DFT results

According to r2SCAN, an O atom (bonded to 1 In and 3 Zn; 2.29 Å from the defect) at an O vacancy holding two H (charge +2; as one H on metal and a hydroxyl; the missing O was bonded to 2 Ga and 1 Zn; nearest metals Ga at 1.6 Å, Zn at 2.7 Å, Ga at 2.8 Å, Ga at 2.8 Å and Ga at 3.1 Å) in amorphous In-Ga-Zn oxide (In:Ga:Zn = 1:2:1) (remark: not checked against measurements; a learned potential made the glass; without the cell's charged background, about 0.2 eV higher per unit of positive charge; with the core hole its sign may differ) has an initial-state O 1s binding-energy shift (relative to its element's mean in the defect-free film) of -0.10 eV and an initial-state O 1s binding-energy shift (relative to the same atom without the defect) of 0.27 eV.

According to r2SCAN, substitutional Na on the Al site at a pure-screw threading dislocation (b = c) in aluminum nitride (AlN) [P6_3mc, No. 186] ([0001] Burgers vector, [0001] line, energetically preferred core among those found, defect–defect distance along the line 10.0 Å) has a distance from Na to its nearest atom (at the core, charge -2) of 2.43 Å, a Löwdin charge of Na (at the core, charge -2) of 0.82 e, a distance of its best site from the core's centre (charge -2) of 1.7 Å and an excess Voronoi volume of its best site in the clean core (charge -2) of 18.8 %.

At the HSE06 level, N_{O} in zircon-type ZrSiO4 (charge +3, spin 1, about C1 symmetry, nucleus: O with 1 Si at 1.63 Å and 2 Zr at 2.17 to 2.23 Å, 2.95 Å from the atom with the most spin) (remark: this charge is never the stable one; a lower, rearranged state exists) shows an isotropic ¹⁷O hyperfine coupling a of -1.96 MHz, an axial ¹⁷O hyperfine coupling b (A∥ = a + 2b) of -1.41 MHz, a quadrupole coupling eQVzz/h of ¹⁷O of -2.49 MHz, a field-gradient asymmetry η of 0.81, a net spin on the atom (in its Voronoi cell) of 0.014 electrons and a net s spin on the atom (in its PAW sphere) of 0.001 electrons.

According to r²SCAN+rVV10, Ca/Zr co-doped SrTiO3 perovskite (1 Ca replacing Sr and 1 Zr replacing Ti per 8 f.u.) (one special quasirandom structure, stress-free, space group P1) (remark: not checked against measurements) has a share of O in the valence band edge of 0.98, a share of Ti in the conduction band edge of 0.92 and a share of O in the conduction band edge of 0.05.

According to r²SCAN+rVV10, the reaction O-H* + BF3 → O-BF2* + HF (first ligand exchange) on (101)-oriented alpha-cristobalite SiO2 with a silanol number of 4.9 OH/nm2 (all single silanols) (1.63 nm² supercell) has a length of the new B-O bond in the product of 1.34 Å.

According to r2SCAN, oxygen vacancy in amorphous In–Ga–Sn–O (In:Ga:Sn = 4:1:1) (averaged over sites, EF = CBM, ½O2 reference) (remark: a learned potential made the glass; not checked against measurements; some of its traps are shallow in r2SCAN, and may ionise in a larger cell) has a formation energy (charge 0) of 3.58 eV.

At the PBEsol level, Si diffusion along the (11-23)[1-100] symmetric tilt grain boundary in hcp Ru (remark: the same calculation in r2SCAN missed its lab check) shows an activation energy including any defect formation (along [1-100]) of 1.76 eV, an activation energy including any defect formation (along [11-2-2]) of 2.87 eV, an activation energy in the easiest direction minus the bulk's of -2.86 eV and an activation energy in the easiest direction minus the bulk's, plus the segregation energy of -3.92 eV.

According to r²SCAN+rVV10, arsenic ad-atom on a single freestanding sheet of 2H-phase WS2 (remark: not checked against measurements) has a binding energy of the free neutral atom to the sheet (positive if bound) of 0.29 eV.